Simulation summary

Q: What does LC-ωPBE-D3(BJ)/SMD//B3LYP-D4 with no outer waters give for the aqueous conversion of [TaO(C2H4NO2)(OH)4]²⁻ (distorted octahedral, singlet, ligand bound by 1 amine N) to [TaO(C2H4NO2)(OH)4]²⁻ (octahedral, singlet, ligand bound by 1 carboxyl O) (ligand, in any protonation state: glycinate) (remark: not checked against measurements)?
A: The standard Gibbs free energy change at 25 °C is -1.8 kJ mol⁻¹.

Q: What does HISS give for an O vacancy in the near-interface region of Al-doped HfO2/SiO2 on Si(001) (0.8 Å into the amorphous SiO2 from interface 2, the first interface of SiO2 with HfO2, total charge 0, reaction: Si-Si + HF → Si-F + H-Si) (remark: one path at one site in one model; may include a change elsewhere in the stack; not checked against measurements)?
A: The initial-state energy, EIS, with the lone neutral site and HF in the gas phase as the energy zero is -0.03 eV, the ETS − E(site⁰) − E(HF, gas) is 0.91 eV and the formation energy of the final state from the neutral site and gas-phase HF is -1.59 eV.

Q: What does r2SCAN give for B diffusion along the coherent interface of Rh(111) with Ru(0001) (1:1 coincidence cell, rotation angle 0°, Ru strained by -0.6% and -0.6%) (remark: this method missed its lab check; an idealized interface)?
A: The Q ∥ [-101] (incl. any defect formation) is 2.08 eV, the Q ∥ [1-21] (incl. any defect formation) is 2.08 eV, the activation energy difference relative to bulk diffusion, along the easiest direction is -0.09 eV and the activation energy in the easiest direction minus the bulk value, plus the segregation energy is -0.16 eV.

Task: estimate the G0W0@ωB97X-D3(BJ)//ωB97X-D3(BJ) result for gaseous SiCl3(NH2) (name: aminotrichlorosilane).
Answer: ionization energy of occupied level 1, counted from the highest, degenerate levels grouped 10.9 eV, ionization energy of occupied level 2, counted from the highest, degenerate levels grouped 11.8 eV, ionization energy of occupied level 3, counted from the highest, degenerate levels grouped 12.3 eV, ionization energy of occupied level 4, counted from the highest, degenerate levels grouped 12.8 eV, ionization energy of occupied level 5, counted from the highest, degenerate levels grouped 12.9 eV and ionization energy of occupied level 6, counted from the highest, degenerate levels grouped 14.7 eV

Task: estimate the r2SCAN+rVV10 result for the reaction Zr-O + H2S → Zr-SH + H-O of one molecule with one Zr-O bond in vitreous ZrO2 (final state of the reaction at one typical site: 2.18 Å bond, attacked Zr with 7 O neighbors, leaving O with 3 Zr neighbors, angles to the bond 102° and 103°) (remark: a learned potential made the glass; other bonds change too; the attacked bond doesn't fully break).
Answer: Bader charge on Zr at the site of attack 2.65 e, Bader effective charge of the departing O atom -1.34 e, Bader charge on the S atom of the molecule -0.62 e and AIM charge on the hydrogen atom being transferred 0.64 e

Q: What does rev-vdW-DF2 give for the band of the antisymmetric C-H stretch of CH3 bonded to C (mixed with the symmetric C-H stretch of CH2 bonded to C and Rh; the 2nd highest in wavenumber of 3 such; one mode per cell) at the reacting site after the step ZnEt2 → ZnEt* + Et* on clean (111) surface of rhodium (cell covering 1.0 square nanometres) (remark: the product may have lower forms)?
A: The average length of the stretching bonds is 1.110 Å.

Task: estimate the r2SCAN result for nitrogen diffusing interstitially in tantalum carbide (Ta2C) in P-3m1 (remark: not checked against measurements).
Answer: 3D migration energy barrier Em without zero-point correction 3.96 eV and zero-point-corrected energy barrier to three-dimensional migration 3.95 eV

Q: What does r2SCAN give for an O vacancy holding one H in amorphous Sn-Zn oxide (Sn:Zn = 1:2) (charge: -1, H–Zn bond: 1.69 Å, H–Sn bond: 2.05 Å, nearest O to H: 2.59 Å) (remark: a learned potential made the glass; this method's wavenumbers just missed their lab check)?
A: The ω_max of H (harmonic) is 1361 1/cm and the H Bader charge is -0.46 e.

Task: estimate the optB88-vdW//rev-vdW-DF2 result for Al(N(CH3)2)3I adsorbed on Al/Cu-terminated η2-CuAl(001) (axes b < c < a) (remark: the same calculation in rev-vdW-DF2 missed its lab check).
Answer: formation energy relative to Al(s), CH4(g), NH3(g), HI(g) and H2(g) -0.48 eV

Q: What does HSE06 on r2SCAN geometries give for an O atom (bonded to 1 In and 2 Ga; 2.53 Å from the defect) at an O vacancy (charge +2; the missing O was bonded to 2 Ga and 1 Zn; nearest metals Ga at 2.0 Å, Ga at 2.3 Å, Ga at 2.6 Å, Zn at 2.7 Å and In at 3.4 Å) in amorphous 1:4:1 indium-gallium-zinc oxide (remark: such values missed their lab check; a learned potential made the glass; includes a lasting rearrangement of the glass)?
A: The ¹⁷O quadrupolar coupling constant C_Q is 4.95 MHz.

Task: estimate the PBEsol on r2SCAN+rVV10 geometries result for (001)-oriented monoclinic P21/c ZrO2 between two Ta-ended TaN(111) electrodes, short-circuited (8 cation planes thick, clamped to the polar phase's lattice, twofold axis a along the polar phase's long axis, rock-salt TaN strained to fit the film, abrupt single-domain model) (remark: not checked against measurements; an electrode reconstructed in the reference capacitor).
Answer: E − E_polar for the same capacitor stack -35 meV per formula unit

Q: What does r2SCAN give for Ca on Hf's site next to S on O's site in monoclinic HfO2 in P21/c (charge +4, at a 3-fold site of O, C1 symmetry, local vibrational mode: the highest of 3, mainly a stretch of O-S) (remark: its lab check passed, but had no case like this; the structure may be metastable in r2SCAN)?
A: The harmonic isotope shift for ³²S → ³⁴S at the S atom of the defect is -9.1 1/cm and the ¹⁶O → ¹⁸O isotope shift of the harmonic frequency for an O atom 1.55 Å from the defect S atom is -24.4 1/cm.

Q: What does PBE0-D3(BJ)//ωB97X-D3(BJ) give for the gas-phase reaction GeH4 + CH3C(O)OH → GeH3OC(CH3)(O) + H2 (remark: the same calculation in ωB97M-V missed its lab check on activation energies)?
A: The ΔH‡ (298 K, singlet path, vs. separated reactants) is 136.2 kJ mol⁻¹.

Q: What does r2SCAN+rVV10 give for the reaction ZrCl4 → ZrCl3* + Cl* (dissociative adsorption) on bare p(2×2) reconstruction of Ge(100), dimers buckled (cell cross-section 1.28 nm² parallel to the surface)?
A: The zero-point correction to Ea from the adsorbed state is -0.01 eV, the zero-point correction to ETS, with the separated reactants as the zero of energy is 0.02 eV, the change in the pre-reaction adsorption energy on including ZPE is 0.03 eV and the zero-point correction to ΔE_rxn, from the separated reactants to the product is 0.02 eV.

Task: estimate the PBE0-D3(BJ)/SMD//B3LYP-D4 result for aqueous H2O2 oxidation of Si–H in SiF3-H with F⁻ present (multi-step oxidation pathway, 3 extra explicit waters, 1 mol L⁻¹ pre-associated etchant) (remark: this method missed its lab check).
Answer: TS4 free energy relative to the separate reactants at 25 °C (Si-F forms, H transfer) 22.2 kJ mol⁻¹, ΔG(INT4) vs. separated reactants (adduct, 25 °C) 12.8 kJ mol⁻¹, Gibbs energy of the fifth transition state relative to the separated reactants (H-O forms, Si-H breaks and O-O breaks, 25 °C) 34.4 kJ/mol and relative Gibbs energy of the post-reaction complex (25 °C, separated reactants as zero) -476.5 kJ mol⁻¹

Q: What does DD-PBE0 on HSE06 geometries give for F on O's site next to N on O's site in α-Al2O3 in R-3c (charge +1, spin 1/2, about C1 symmetry, nucleus: Al with 5 O at 1.82 to 2.03 Å and 1 N at 2.10 Å, 2.1 Å from the atom with the most spin) (remark: the isotropic part lacks core polarization)?
A: The isotropic component of the aluminum-27 hyperfine interaction is 7.99 MHz and the ²⁷Al anisotropic hyperfine constant b (A∥ = a + 2b) is 4.51 MHz.